DFT results

Formula	Space group	System	Functional	Remark	Enthalpy of formation [eV per atom]	experimental value
RbZn<sub>2</sub>BO<sub>3</sub>F<sub>2</sub>	R32, #155	-	SevenNet-0 (machine-learned potential)	doubtful: it relaxed to a cell whose proportions differ from the given one's by over 8%	-2.2	-
ScCa2TaO6	Pmm2	-	r2SCAN+rVV10	doubtful: it includes the strain energy of another functional's geometry	-3.4	-
NbTaCSi	R3m	-	SevenNet-0 (machine-learned potential)	-	-0.6	-
BAl<sub>3</sub>PSbAs<sub>2</sub>	Amm2, #38	-	vdW-DF2	doubtful: it includes the strain energy of another functional's geometry	-0.4	-
HfZr<sub>2</sub>N<sub>3</sub>	P2<sub>1</sub>/m, #11	-	PBEsol	doubtful: it includes the strain energy of another functional's geometry	-2.0	-
BaAg2S2	P-3m1	-	PBE	-	-0.9	-
In<sub>4</sub>B<sub>2</sub>P<sub>3</sub>Sb<sub>3</sub>	P3m1, #156	-	PET-OMAD-S (machine-learned potential)	-	0.1	-
HgCdS<sub>2</sub>	Cm, #8	-	PET-OMAD-S (machine-learned potential)	-	-0.4	-
half-Heusler yttrium palladium bismuthide	-	-	PBEsol	-	-1.0	-
V<sub>4</sub>Co<sub>6</sub>BGe<sub>6</sub>	P-31m, #162	-	PBE	-	-0.2	-
TiTaCo<sub>3</sub>Al<sub>3</sub>	P-4m2, #115	-	PBEsol	-	-0.3	-
TaW<sub>2</sub>Mo<sub>2</sub>	I4/mmm, #139	-	MACE-MPA-0 (machine-learned potential)	-	-0.1	-
MgAu<sub>3</sub>	Cmmm, #65	-	PBE	-	-0.4	-
Bi4Pt4Hf2SrBa	R3m, no. 160	-	PBEsol	-	-0.7	-
LaBi<sub>2</sub>AlO<sub>6</sub>	Pmn2<sub>1</sub>, #31	-	r2SCAN+D4	doubtful: it includes the strain energy of another functional's geometry	-2.3	-
BaSrHf2Au4Bi4	R3m	-	PET-OMat-S (machine-learned potential)	-	-0.4	-
TaNb3Se8	P2/m	-	r²SCAN	-	-0.8	-
RbNbF<sub>3</sub>	Pm-3m, #221	-	r²SCAN	doubtful: it includes the strain energy of another functional's geometry	-2.3	-
W2AgNi	Pmmm	-	RPBE	doubtful: it includes the strain energy of another functional's geometry	0.5	-
SiGe	P-6m2, #187	-	SCAN	doubtful: it includes the strain energy of another functional's geometry	0.0	-
BaCaGa<sub>2</sub>Bi<sub>2</sub>	P2/m, #10	-	PBE	doubtful: it includes the strain energy of another functional's geometry	-0.5	-
NbTiGe<sub>2</sub>Si<sub>2</sub>	F222, #22	-	LAK	doubtful: it includes the strain energy of another functional's geometry	-0.3	-
CuPt-ordered InAlP<sub>2</sub>	R3m, #160	-	BLYP	doubtful: it includes the strain energy of another functional's geometry	-0.5	-
Ti<sub>2</sub>NbCN<sub>2</sub>	Imm2, #44	-	PET-OMAD-S (machine-learned potential)	-	-1.5	-
cubic SrTiO3	Pm-3m	started as Pmmm	PBE	-	-3.2	formation enthalpy -1672.4 kJ/mol, or -3.4666 eV/atom (298 K)
SrCaAsCl	Pmmm, #47	-	PET-OMat-S (machine-learned potential)	-	-1.7	-
BaSrZr<sub>2</sub>O<sub>6</sub>	P4/mmm, #123	-	LDA	-	-3.7	-
W2MoReSe8	Pm	-	PBE+D3(BJ)	-	-0.4	-
ZrSiC<sub>2</sub>	P3m1, #156	ordering with P3m1 symmetry, 38% of pairs unlike	PBE	-	0.0	-
Sn<sub>6</sub>S<sub>5</sub>Se	Amm2, #38	-	LDA	-	-0.5	-
TaVO<sub>5</sub>	P2/m, #10	-	PBE	doubtful: it includes the strain energy of another functional's geometry	-2.4	-
Cu3Pd3Sb2	I-4m2	-	MACE-MPA-0 (machine-learned potential)	-	-0.2	-